When Ge substituting for C (site 1 of 2) in Ta4AlC3 (space group P63/mmc) (4.17% Ge) is calculated with HSE06, the average DOS within approximately ±0.4 eV of the Fermi level is 0.266 states/eV per atom.

When a neutral Sc antisite on the vanadium site in GeSc2SiV2 (space group P4mm) (supercell size: 24 atoms) is calculated with r2SCAN (remark: doubtful: the cells may be in different spin or electronic states, so their differences needn't come from the stated change), the average DOS within approximately ±0.4 eV of the Fermi level is 0.592 states/eV per atom, the spin polarization near EF is 10.71 %, the total magnetic moment per cell is 5.246 μ_B and the largest local spin magnetic moment μ_spin is 1.187 μ_B.

When CaCu2O3 (space group Pmmn) is calculated with PBEsol+U, the average DOS within approximately ±0.4 eV of the Fermi level is 0.280 states/eV per atom.

We ran SOGGA on a Ru-on-Ir substitution in D019 Ir3W (1 out of 18) and found that its average DOS within approximately ±0.4 eV of the Fermi level is 0.525 states/eV per atom.

When a Se-on-O substitution (site 1 of 8) in HfNb2O8Ti (space group Pm) (1 out of 16) is calculated with HSE06, the average DOS within approximately ±0.4 eV of the Fermi level is 0.045 states/eV per atom.

When As4Rh6Sr (space group P-6m2) is calculated with mBEEF, the average DOS within approximately ±0.4 eV of the Fermi level is 0.456 states/eV per atom.

When Co2ZnZr2 (space group C2/m) is calculated with r²SCAN-L, the average DOS within approximately ±0.4 eV of the Fermi level is 0.902 states/eV per atom.

When a neutral Mo antisite on the Rh site in MoRhZr2 (space group Fm-3m) (supercell size: 32 atoms) is calculated with r2SCAN (remark: doubtful), the average DOS within approximately ±0.4 eV of the Fermi level is 0.831 states/eV per atom.

When a neutral Zr monovacancy (15-fold site) in GaSn2Zr5 (space group C2/c) (supercell size: 32 atoms) is calculated with HSE06, the average DOS within approximately ±0.4 eV of the Fermi level is 0.672 states/eV per atom.

We ran r²SCAN+D3(BJ) on a neutral B monovacancy in BNbSe (space group R-3m) (supercell size: 24 atoms) and found that its average DOS within approximately ±0.4 eV of the Fermi level is 0.282 states/eV per atom.

We ran PBEsol on a neutral In self-interstitial in InIr4Se8 (space group I-4m2) (supercell size: 26 atoms) and found that its average DOS within approximately ±0.4 eV of the Fermi level is 0.164 states/eV per atom.

We ran LDA on Sb substituting for Cd in Na6CdGe2 (space group C2/m) (1 in 4) and found that its average DOS within approximately ±0.4 eV of the Fermi level is 0.297 states/eV per atom.

We ran r2SCAN on a Cu-on-Co substitution in Co2Hf5Pt (space group Fmmm) (1 out of 8) and found that its average DOS within approximately ±0.4 eV of the Fermi level is 0.951 states/eV per atom.

We ran HSE06 on a neutral O interstitial defect in AlPd2ScSr (space group I-4m2) (supercell size: 25 atoms) and found that its average DOS within approximately ±0.4 eV of the Fermi level is 0.488 states/eV per atom.

When a neutral Co antisite on the Al site in AlCoPdSc (space group F-43m) (supercell size: 32 atoms) is calculated with PBEsol, the average DOS within approximately ±0.4 eV of the Fermi level is 0.724 states/eV per atom, the spin polarization near EF is -10.29 %, the total magnetic moment per cell is 4.813 μ_B and the largest local spin magnetic moment μ_spin is 1.601 μ_B.

We ran HISS on a Zr-on-Ta substitution (site 2 of 2) in BaK2O9Ta3 (space group P-3m1) (1 out of 6) and found that its average DOS within approximately ±0.4 eV of the Fermi level is 0.112 states/eV per atom.